When LiNbRhGa (F-43m) is calculated with r²SCAN, the optical dielectric constant is 23.29.

We ran r²SCAN on InTeCl (Pm) and found that its optical dielectric constant is 5.43.